First-principles data

Rh₄AgIn₂₄Sn₄ (P4/m), wavelength: 633, thickness: 10 by r2SCAN, from the optical spectrum → plasma energy of the free electrons 3.44 eV
Pt₂InSe₃ (P3̄m1) by r2SCAN+rVV10, from the optical spectrum → plasma energy of the free electrons 2.84 eV
Mg2Hg2Al (I4mm) by r2SCAN, from the optical spectrum → plasma energy of the free electrons 8.45 eV
barium diazenide (I4/mmm) by r2SCAN+D3, from the optical spectrum → plasma energy of the free electrons 5.13 eV
CaPt₂ (P6₃/mmc) by r2SCAN, from the optical spectrum → plasma energy of the free electrons 3.10 eV
Na₄In₂PbSn (Pmmm) by r2SCAN+rVV10, from the optical spectrum → plasma energy of the free electrons 7.28 eV
Li3Ge (P63/mmc) by r2SCAN, from the optical spectrum → plasma energy of the free electrons 4.26 eV
Cu₃Te₂Se (Pmm2) by r2SCAN+rVV10, from the optical spectrum → plasma energy of the free electrons 3.38 eV
MgIn₂Te₃ (I4/mmm) by r2SCAN+rVV10, from the optical spectrum → plasma energy of the free electrons 5.13 eV
TlY₂O₂ (I4/mmm) by r2SCAN, from the optical spectrum → plasma energy of the free electrons 4.44 eV
KTa₂O₅ (Cmmm) by r2SCAN+rVV10, from the optical spectrum → plasma energy of the free electrons 3.88 eV
BaYSi4 (P6/mmm), wavelength: 633, thickness: 10 by PBE, from the optical spectrum → plasma energy of the free electrons 4.60 eV